Calculated properties

Q: What does DD-PBE0 + transition-state theory with r2SCAN prefactors give for H_i in a-In-Ga-O (In:Ga = 1:2) (sample #6, 180 atoms) (remark: a learned potential made the glass; the activation energy is too high, to judge by measurements)?
A: The log₁₀(D / cm² s⁻¹) at 100 °C for E<sub>F</sub> = E<sub>CBM</sub>, including trapping at q = -1 is -18.3.

Q: What does HSE06 ΔSCF on r2SCAN+rVV10 geometries give for a Cl atom (bonded to In; accepting 2 H bonds from O) of intact adsorbed InMe2Cl on α-cristobalite SiO2(101) with 4.9 single silanols per nm² (coverage 0.61 per nm²) (remark: its lab check passed, but had no case like this)?
A: The Cl 2p3/2 binding energy (referenced to the vacuum level of the adsorbate-free surface, calibrated to one measured line) is 204.03 eV.

Task: estimate the DFT-r2SCAN result for Cu at the Σ9 (114)[1-10] symmetric tilt grain boundary in bcc W (substitutional at W site, 4.69 solute atoms/nm²).
Answer: smallest distance between an copper atom and any tungsten atom 2.49 Å, Bader charge on the copper solute -0.57 e and solute-induced expansion normal to the boundary (relative to the clean boundary) -0.36 Å

Q: What does r2SCAN+rVV10 give for SiMe3Cl adsorbed on bare Si(111), with adatoms and rest atoms (2×2) (coverage 0.65 per nm², reacted: split into SiC3H9 (on Si) and Cl (on Si), 1 Si-Cl bond opened) (remark: this method missed its lab check; other products may be lower)?
A: The adsorption energy of the reacted state relative to the gas-phase molecule (negative if exothermic) is -2.02 eV.

Q: What does HSE06 ΔSCF on r2SCAN geometries give for the (Zr<sub>In</sub>–Al<sub>In</sub>) defect complex in bixbyite In<sub>2</sub>O<sub>3</sub> [Ia-3] (charge +1, on the In site with 6 O at 2.18 Å and the In site with 6 O at 2.13 to 2.23 Å, atom: Zr with 6 O at 2.07 to 2.21 Å, part of the defect) (remark: such values missed their lab check, which had only other elements)?
A: The Zr 3d XPS chemical shift vs. Zr on the In site (q = +1) is -0.02 eV.

Task: estimate the r2SCAN+rVV10 result for a parallel-plate capacitor of wurtzite-type Ga<sub>0.67</sub>Sc<sub>0.33</sub>N(0001) with both Cu(111) plates grounded (t = 8 cation layers, ordered zigzag chains of minority cations, fcc Cu strained to film, monodomain, abrupt interfaces, layers numbered along +P) (remark: not checked against measurements).
Answer: out-of-plane polar off-centering of cations relative to anions in cation plane 1 0.60 Å, out-of-plane polar off-centering of cations relative to anions in cation plane 2 0.58 Å, out-of-plane polar off-centering of cations relative to anions in cation plane 3 0.58 Å, out-of-plane polar off-centering of cations relative to anions in cation plane 4 0.58 Å, out-of-plane polar off-centering of cations relative to anions in cation plane 5 0.58 Å and out-of-plane polar off-centering of cations relative to anions in cation plane 6 0.58 Å

Task: estimate the DFT-r2SCAN result for Rh on Ga's site in zinc-blende GaP [F-43m] (net spin 1 μB at charge +1 and 0 μB at charge 0) (remark: the spin is unsure; a lower electronic state was found; such energies were too low in their lab check).
Answer: vertical luminescence energy for conduction-band electron capture, initial defect charge +1 1.20 eV, vertical optical ionization energy, electron to the conduction band, initial charge state 0 1.67 eV, vertical photoluminescence energy for hole capture at charge 0 0.18 eV and E<sub>abs</sub> for hole photoemission to the valence band from q = +1 (vertical) 0.65 eV

Task: estimate the G0W0@ωB97X-D3(BJ)//ωB97X-D3(BJ) result for gaseous SnCl2(NEtMe) (name: dichloro(ethylmethylamido)tin) (remark: not checked against measurements).
Answer: ionisation energy of occupied level 19, counted from the highest, degenerate levels grouped 16.7 eV, ionisation energy of occupied level 20, counted from the highest, degenerate levels grouped 17.2 eV, ionisation energy of occupied level 21, counted from the highest, degenerate levels grouped 17.5 eV, ionisation energy of occupied level 22, counted from the highest, degenerate levels grouped 20.3 eV, ionisation energy of occupied level 23, counted from the highest, degenerate levels grouped 22.7 eV and ionisation energy of occupied level 24, counted from the highest, degenerate levels grouped 23.6 eV

Q: What does r2SCAN with a full core hole give for an O atom (neighbours Ga at 1.87 Å (which has 4 O), Ga at 1.91 Å (4 O), Ga at 1.93 Å (4 O); 1.81 Å from the defect) at an O vacancy (charge +2; the missing O was bonded to 2 Ga and 2 Zn; nearest metals Ga at 2.2 Å, Ga at 2.4 Å, Zn at 2.5 Å, Zn at 2.7 Å and Ga at 3.0 Å) in amorphous Ga-Zn oxide (Ga:Zn = 5:1) (1 eV broadening, energy scale calibrated to ZnO's measured peak) (remark: not checked against measurements; a learned potential made the glass; includes a lasting rearrangement of the glass)?
A: The cross section at the 1st of 2 maxima in the O K-edge NEXAFS spectrum is 1.57 Mb and the O K-edge absorption cross section at the 2nd of 2 peaks is 1.02 Mb.

Q: What does r2SCAN+rVV10 give for a shorted capacitor of polar (Pca21) ZrO2 (111) between Ru(0001) electrodes (6 cation planes thick, hcp Ru strained to fit the film, abrupt single-domain model, polarization counted from cubic fluorite, with 1/2 O removed and 1/2 F added for each outermost cation at its top interface) (remark: not checked against measurements)?
A: The shift in the average of the top and bottom electron barriers on switching the polarization from down to up is 0.02 eV, the areal energy difference ΔE/A (polarised up minus polarised down) is -0.11 J m⁻² and the V<sub>TE</sub> at which both polarities are equally favorable in energy (first-order estimate) is 0.16 V.

Task: estimate the LC-ωPBE-D3(BJ)/SMD//B3LYP-D4 result for the aqueous oxidation of the Si-Si bond of SiH(OH)-Si on an edge of a ten-atom cage cut from silicon and capped with H, as on a (100) face (a cluster model of silicon) by H2O2 with HF (3 further explicit waters, etchant at 1 mol/L, its parts already together, multistep oxidation) (remark: this method missed its lab check).
Answer: Gibbs free energy of association of the separated reactants into the reactant complex at 25 °C 13.1 kJ/mol, ΔG<sub>TS1</sub> vs. isolated reactants (Si–O bond making plus 5 H transfers, T = 25 °C) 53.3 kJ/mol, ΔG<sub>IM</sub> relative to the sum of the isolated reactants (adduct intermediate, T = 25 °C) 38.1 kJ/mol, G(TS2) − G(separated reactants) at 25 °C (TS2: Si–O formation, Si–Si and O–O cleavage, 3 H transfers) 92.1 kJ/mol and relative free energy of the product complex (PC) at 25 °C, with the sum of the isolated reactants set to zero -477.4 kJ/mol

Q: What does ωB97X-D3(BJ) give for the protolysis reaction InCl3(g) + (CH3)2NNH2(g) → In(CH3N(CH3)NH)Cl2(g) + HCl(g)?
A: The r(In–Cl) of the reacting bond in the first reactant is 2.28 Å, the Mayer bond order in reactant 1 of the In–Cl bond involved in the reaction is 1.06, the Hirshfeld charge q_In in reactant 1 is 0.67 e, the reacting H-N bond distance in reactant 2 is 1.01 Å and the Mayer bond order of the second reactant's reacting hydrogen–nitrogen bond is 0.99.

Q: What does harmonic transition-state theory on optB88-vdW//rev-vdW-DF2 give for the reaction Ru(tmm)(CO)3* → Ru(CH2C(CH)CH2)(CO)3* + H* on Al-terminated RuAl(100) precovered with 1.9 tmm per nm² (1.61 nm² cell, tmm: trimethylenemethane) (remark: the same calculation in rev-vdW-DF2 missed its lab check on clean surfaces' barriers; may be too fast, as any rise to the separated fragments isn't counted)?
A: The log10 of the forward rate constant in s⁻¹ at 200 °C is 3.5, the log10 of the forward rate constant in s⁻¹ at 300 °C is 5.3 and the log10 of the forward rate constant in s⁻¹ at 400 °C is 6.7.

Task: estimate the rev-vdW-DF2 result for an ordered monolayer of the carboxylic acid C7H5F9O2 (R-COOH → RCOO* + H*, R = 1H,1H,2H,2H-perfluorohexyl, H* on a surface anion) on clean AlN(10-10) (molecular coverage 2.16 nm⁻², 1 per periodic cell) (remark: this kind of calculation missed its lab check).
Answer: z<sub>max</sub>(molecules) − z<sub>max</sub>(uncoated surface), excluding H atoms 5.8 Å

Task: estimate the DFT-r2SCAN result for GeTe [R3m] (polar rhombohedral structure, in biaxial tension in (11-20), equal strains in the plane, free along its normal) (remark: on a k-mesh that may miss the band edges; past the first instability in r2SCAN).
Answer: computed E<sub>g</sub> at 8% in-plane biaxial strain 0.15 eV, computed E<sub>g</sub> at 10% in-plane biaxial strain 0.10 eV, computed E<sub>g</sub> at 12% in-plane biaxial strain 0.11 eV, computed E<sub>g</sub> at 14% in-plane biaxial strain 0.17 eV and computed E<sub>g</sub> at 16% in-plane biaxial strain 0.25 eV

Q: What does r2SCAN+rVV10 give for a Pca2_1 Hf<sub>0.5</sub>Zr<sub>0.5</sub>O<sub>2</sub>(111) ferroelectric capacitor with Rh(111) electrodes under short-circuit boundary conditions (6 cation planes thick, ordered alloy, fcc Rh strained to fit the film, abrupt single-domain model, polarization counted from cubic fluorite, with 1 O added for each outermost cation at its top interface, polarized away from the top interface, at the interface that the polarization points away from) (remark: not checked against measurements; the film reconstructed here)?
A: The interface distance d from the film's terminal cations to the electrode's first atomic layer is 3.50 Å, the buckling Δz of the first electrode plane is 0.28 Å, the Bader charge per unit area of the electrode half nearer the interface is 7.01 e/nm², the mean Bader charge q<sub>Bader</sub> of the film's outermost O is -1.02 e and the maximum protrusion of film oxygen beyond the film's outermost cations is 2.40 Å.

Task: estimate the DFT-r2SCAN result for Sb migration by the interstitial mechanism in TiN [Fm-3m] (remark: not checked against measurements).
Answer: barrier to long-range 3D migration 2.61 eV, formation energy of the highest transition state for Sb migration, referenced to bulk Sb 17.34 eV, energy of the true interstitial relative to the lowest-energy configuration, in which it occupies a host site 1.74 eV and direct interstitial hopping barrier (no intermediate substitutional configuration) 1.14 eV

Q: What does RPBE//rev-vdW-DF2 give for iPr-amd adsorbed on Al-terminated NiAl(100) (iPr-amd: N,N'-diisopropylacetamidinate) (remark: the same calculation in rev-vdW-DF2 missed its lab check)?
A: The E<sub>form</sub> (ref. CH<sub>4</sub>(g), NH<sub>3</sub>(g), H<sub>2</sub>(g)) is 7.09 eV.

Q: What does RPBE give for Cr_1 on Pd(111) (remark: the same calculation in r2SCAN+rVV10 missed its lab check on metal adatoms; the slab's magnetism may be an artefact)?
A: The E<sub>ads</sub> (vs. isolated atom, negative = bound) is -2.633 eV.

Task: estimate the LAK on r2SCAN geometries result for an O atom (bonded to 2 Ga and 1 Zn; 3.43 Å from the defect) at an O vacancy (charge +2; the missing O was bonded to 1 In and 2 Ga; nearest metals Ga at 2.0 Å, In at 2.6 Å, Zn at 2.8 Å, Ga at 2.8 Å and Ga at 3.2 Å) in underdense amorphous InGaZnO<sub>4</sub> of density 5.24 g/cm³ (remark: such values missed their lab check; a learned potential made the glass; includes a lasting rearrangement of the glass).
Answer: ¹⁷O quadrupole coupling constant (C_Q) 4.49 MHz

Q: What does HSE06 + transition-state theory with r2SCAN prefactors give for amorphous indium gallium zinc oxide (In:Ga:Zn = 1:2:1 in atomic ratio) with interstitial hydrogen (sample #5, 171 atoms) (remark: a learned potential made the glass; the activation energy is too high, to judge by measurements; the highest saddle's energy is only estimated)?
A: The log₁₀(D / cm² s⁻¹) in charge state +1 at 100 °C is -16.0, the log₁₀(D / cm² s⁻¹) in charge state +1 at 200 °C is -12.9, the log₁₀(D / cm² s⁻¹) in charge state +1 at 300 °C is -10.9 and the log₁₀(D / cm² s⁻¹) in charge state +1 at 400 °C is -9.5.

Q: What does LAK with a full core hole on r2SCAN geometries give for an O atom (neighbours Ga at 1.83 Å (which has 4 O), Ga at 1.84 Å (4 O), Ga at 1.95 Å (5 O)) in amorphous In-Ga oxide (In:Ga = 1:5) (defect-free, quenched sample 7, 1 eV broadening, energy scale calibrated to ZnO's measured peak) (remark: such values missed their lab check; a learned potential made the glass)?
A: The E<sub>onset</sub> (O K-edge, σ = 0.25 Mb) is 532.81 eV, the center of gravity of the O K-edge absorption from 528 to 548 eV is 539.18 eV, the oxygen K-edge absorption peak energy (1st of 3 peaks) is 534.3 eV, the energy of the 2nd of 3 peaks in the O K-edge XANES is 539.7 eV and the O K-edge photoabsorption peak location (no. 3 of 3) is 544.6 eV.

Task: estimate the r2SCAN with HSE06 band edges result for the point defect Fe<sub>Hf</sub> in baddeleyite-type HfO<sub>2</sub> (optimal growth conditions for doping, Fe at -2.59 eV and Hf at -9.21 eV on a chemical-potential scale where the pure elements are 0) (remark: a lower state may be missing; not checked against measurements).
Answer: defect formation energy at the valence band maximum (q = +4) 1.41 eV

Task: estimate the harmonic transition-state theory on optB88-vdW//rev-vdW-DF2 result for chlorine transfer to the surface (WO<sub>2</sub>Cl<sub>2</sub>* → WO<sub>2</sub>Cl* + Cl*) on tetragonal WSi<sub>2</sub>(112) with Si termination and an initial Si adatom density of 14.5 nm⁻² (supercell area of 1.24 nm²) (remark: the same calculation in rev-vdW-DF2 missed its lab check on clean surfaces' barriers; the search may have missed a lower arrangement of the layer; may be too fast, as any rise to the separated fragments isn't counted).
Answer: base-10 logarithm of the reactive sticking coefficient at 300 °C 0.0